Computed values

amorphous In-Ga-Zn-O (In:Ga:Zn = 4:1:1), In atom (bonded to 6 O at 2.16 to 2.41 Å), sample 5, generated by quenching, no defect introduced / HSE06 on r2SCAN geometries (remark: such values missed their lab check, which had only other elements; a learned potential made the glass) / ¹¹⁵In NMR quadrupolar coupling parameter C_Q: 282 MHz
amorphous In2O3, In atom (bonded to 6 O at 2.07 to 2.26 Å), sample 6, generated by quenching, no defect introduced / r²SCAN (remark: such values missed their lab check, which had only other elements; a learned potential made the glass) / ¹¹⁵In NMR quadrupolar coupling parameter C_Q: -211 MHz / electric field gradient asymmetry parameter: 0.78
amorphous In-Ga-Zn-O (In:Ga:Zn = 3:2:1), In atom (bonded to 5 O; 3.22 Å from the defect) at an O vacancy (charge +2; the missing O was bonded to 4 In; nearest metals In at 2.3 Å, In at 2.5 Å, In at 2.6 Å, In at 2.9 Å and In at 3.2 Å) / LAK on r2SCAN geometries (remark: such values missed their lab check, which had only other elements; a learned potential made the glass) / ¹¹⁵In NMR quadrupolar coupling parameter C_Q: 114 MHz
amorphous In-Ga-Zn-O (In:Ga:Zn = 4:2:3), In atom (bonded to 5 O; 3.07 Å from the defect) at an O vacancy with one H 2.8 Å away (charge -1; as H on metal; the missing O was bonded to 3 In; the metals nearest to the vacant site are In at 1.9 Å, In at 2.0 Å, In at 2.5 Å, In at 3.1 Å and In at 3.2 Å) / LAK on r2SCAN geometries (remark: such values missed their lab check, which had only other elements; a learned potential made the glass; metals trap two of the electrons, and in HSE06 such forms are almost never as stable as charge +1) / ¹¹⁵In NMR quadrupolar coupling parameter C_Q: -221 MHz
amorphous In-Ga-Zn-O (In:Ga:Zn = 5:1:3), In atom (with a share of the trapped electrons; neighbours O at 2.15, 2.18, 2.18 and 2.22 Å; nearest metal In at 2.90 Å; 1.77 Å from the defect) at an O vacancy holding one H (charge -1; as H on metal; the missing O was bonded to 4 In; nearest metals In at 1.7 Å, In at 1.8 Å, In at 2.2 Å, In at 2.4 Å and Zn at 3.2 Å) / HSE06 on r2SCAN geometries (remark: such values missed their lab check, which had only other elements; a learned potential made the glass; it may ionize in a larger cell; metals trap two of the electrons, and in HSE06 such forms are almost never as stable as charge +1) / ¹¹⁵In NMR quadrupolar coupling parameter C_Q: 118 MHz / electric field gradient asymmetry parameter: 0.11
amorphous In-Zn oxide (In:Zn = 2:1), In atom (bonded to 6 O; to 5 O without the defect; 3.51 Å from the defect) at interstitial H (charge -1; as H on metal; nearest metals Zn at 1.7 Å, In at 1.9 Å, In at 2.7 Å, In at 3.1 Å and In at 3.2 Å) / r²SCAN (remark: such values missed their lab check, which had only other elements; a learned potential made the glass; usually not the lowest form at this charge) / ¹¹⁵In NMR quadrupolar coupling parameter C_Q: -198 MHz / electric field gradient asymmetry parameter: 0.40
a-In-Zn-O (cation ratio In:Zn = 1:1), In atom (bonded to 6 O; 3.89 Å from the defect) at an O vacancy with one H 2.0 Å away (charge -1; as H on metal; the missing O was bonded to 1 In and 3 Zn; the metals nearest to the vacant site are In at 1.6 Å, Zn at 1.9 Å, Zn at 2.1 Å, Zn at 2.6 Å and Zn at 3.3 Å) / r²SCAN (remark: such values missed their lab check, which had only other elements; a learned potential made the glass; it may ionize in a larger cell; metals trap two of the electrons, and in HSE06 such forms are almost never as stable as charge +1) / ¹¹⁵In NMR quadrupolar coupling parameter C_Q: 89 MHz / electric field gradient asymmetry parameter: 0.84
amorphous In-Zn oxide (In:Zn = 1:5), In atom (bonded to 4 O at 2.05 to 2.11 Å), defect-free, quenched sample 5 / r²SCAN (remark: such values missed their lab check, which had only other elements; a learned potential made the glass) / ¹¹⁵In NMR quadrupolar coupling parameter C_Q: -209 MHz / electric field gradient asymmetry parameter: 0.29
amorphous In-Ga-Zn oxide (In:Ga:Zn = 3:1:1), In atom (bonded to 5 O; 2.82 Å from the defect) at an O vacancy (charge +2; the missing O was bonded to 1 In and 2 Ga; nearest metals Ga at 2.1 Å, Ga at 2.2 Å, In at 2.8 Å, In at 3.4 Å and In at 3.5 Å) / LAK on r2SCAN geometries (remark: such values missed their lab check, which had only other elements; a learned potential made the glass) / ¹¹⁵In NMR quadrupolar coupling parameter C_Q: 283 MHz
amorphous In-Ga-Zn oxide (In:Ga:Zn = 1:4:1), In atom (bonded to 5 O; to 6 O without the defect; 2.33 Å from the defect) at an O vacancy (charge 0; the missing O was bonded to 1 In, 2 Ga and 1 Zn; nearest metals Ga at 1.5 Å, Zn at 1.7 Å, Ga at 2.3 Å, In at 2.3 Å and Ga at 3.5 Å) / r²SCAN (remark: such values missed their lab check, which had only other elements; a learned potential made the glass) / ¹¹⁵In NMR quadrupolar coupling parameter C_Q: 127 MHz / electric field gradient asymmetry parameter: 0.30
a-In-Ga-O (cation ratio In:Ga = 2:1), In atom (bonded to 6 O; 3.32 Å from the defect) at interstitial H (charge -1; as a hydroxyl; nearest metals In at 2.5 Å, Ga at 2.6 Å, In at 2.6 Å, In at 2.7 Å and In at 3.3 Å) / HSE06 on r2SCAN geometries (remark: such values missed their lab check, which had only other elements; a learned potential made the glass; metals trap two of the electrons, and in HSE06 such forms are almost never as stable as charge +1) / ¹¹⁵In NMR quadrupolar coupling parameter C_Q: 120 MHz
amorphous In-Ga-Zn-O (In:Ga:Zn = 2:1:3), In atom (bonded to 6 O at 2.10 to 2.25 Å), sample 5, generated by quenching, no defect introduced / r²SCAN (remark: such values missed their lab check, which had only other elements; a learned potential made the glass) / ¹¹⁵In NMR quadrupolar coupling parameter C_Q: 124 MHz / electric field gradient asymmetry parameter: 0.77
a-In-Ga-O (cation ratio In:Ga = 1:1), In atom (bonded to 5 O at 2.07 to 2.25 Å) (the higher in coupling of 2 such), sample 8, generated by quenching, no defect introduced / r²SCAN (remark: such values missed their lab check, which had only other elements; a learned potential made the glass) / ¹¹⁵In NMR quadrupolar coupling parameter C_Q: 305 MHz / electric field gradient asymmetry parameter: 0.53
reduced-density amorphous InGaZnO4 (ρ = 5.24 g cm⁻³), In atom (bonded to 4 O; 3.17 Å from the defect) at an O vacancy with one H 3.1 Å away (charge -1; as H on metal; the missing O was bonded to 1 In, 2 Ga and 1 Zn; the metals nearest to the vacant site are Zn at 1.6 Å, In at 2.0 Å, Ga at 2.3 Å, In at 3.2 Å and Ga at 3.4 Å) / LAK on r2SCAN geometries (remark: such values missed their lab check, which had only other elements; a learned potential made the glass; it may ionize in a larger cell; metals trap two of the electrons, and in HSE06 such forms are almost never as stable as charge +1) / ¹¹⁵In NMR quadrupolar coupling parameter C_Q: 238 MHz
a-In-Zn-O (cation ratio In:Zn = 5:1), In atom (bonded to 5 O at 2.07 to 2.22 Å), sample 4, generated by quenching, no defect introduced / HSE06 on r2SCAN geometries (remark: such values missed their lab check, which had only other elements; a learned potential made the glass; the sign means little, as η is near 1) / ¹¹⁵In NMR quadrupolar coupling parameter C_Q: 215 MHz
amorphous In-Ga-Zn oxide (In:Ga:Zn = 10:1:1), In atom (bonded to 5 O; to 6 O without the defect; 2.45 Å from the defect) at an O vacancy holding one H (charge +1; as H on metal; the missing O was bonded to 4 In; nearest metals In at 2.1 Å, In at 2.1 Å, In at 2.5 Å, In at 2.9 Å and Zn at 3.7 Å) / HSE06 on r2SCAN geometries (remark: such values missed their lab check, which had only other elements; a learned potential made the glass) / ¹¹⁵In NMR quadrupolar coupling parameter C_Q: 331 MHz
a-In-Ga-O (cation ratio In:Ga = 3:1), In atom (bonded to 6 O; 2.74 Å from the defect) at interstitial H (charge +1; as a hydroxyl; nearest metals Ga at 2.2 Å, In at 2.6 Å, In at 2.6 Å, In at 2.7 Å and In at 2.7 Å) / HSE06 on r2SCAN geometries (remark: such values missed their lab check, which had only other elements; a learned potential made the glass) / ¹¹⁵In NMR quadrupolar coupling parameter C_Q: 288 MHz
amorphous In-Ga-Zn-O (In:Ga:Zn = 2:3:1), In atom (neighbours O at 2.11, 2.18, 2.18 and 2.20 Å; H at 1.79 Å; nearest metal Ga at 2.82 Å; 1.79 Å from the defect) at interstitial H (charge -1; as H on metal; nearest metals In at 1.8 Å, In at 2.1 Å, Ga at 2.7 Å, Ga at 2.8 Å and In at 3.2 Å) / r²SCAN (remark: such values missed their lab check, which had only other elements; a learned potential made the glass; the structure isn't a minimum in HSE06; usually not the lowest form at this charge; includes a lasting rearrangement of the glass) / ¹¹⁵In NMR quadrupolar coupling parameter C_Q: 193 MHz / electric field gradient asymmetry parameter: 0.06
amorphous In-Ga-Zn-O (In:Ga:Zn = 2:1:2), In atom (bonded to 6 O at 2.06 to 2.53 Å), sample 5, generated by quenching, no defect introduced / HSE06 on r2SCAN geometries (remark: such values missed their lab check, which had only other elements; a learned potential made the glass) / ¹¹⁵In NMR quadrupolar coupling parameter C_Q: -205 MHz
amorphous In-Ga-Zn-O (In:Ga:Zn = 3:1:2), In atom (bonded to 6 O; 2.63 Å from the defect) at interstitial H (charge -1; as a hydroxyl; nearest metals Ga at 2.3 Å, Zn at 2.5 Å, In at 2.6 Å, In at 2.8 Å and Zn at 2.8 Å) / r²SCAN (remark: such values missed their lab check, which had only other elements; a learned potential made the glass; it may ionize in a larger cell; metals trap two of the electrons, and in HSE06 such forms are almost never as stable as charge +1) / ¹¹⁵In NMR quadrupolar coupling parameter C_Q: -146 MHz / electric field gradient asymmetry parameter: 0.69
amorphous In-Ga-Zn-O (In:Ga:Zn = 1:1:2), In atom (bonded to 5 O at 2.07 to 2.19 Å), sample 8, generated by quenching, no defect introduced / r²SCAN (remark: such values missed their lab check, which had only other elements; a learned potential made the glass) / ¹¹⁵In NMR quadrupolar coupling parameter C_Q: -174 MHz / electric field gradient asymmetry parameter: 0.76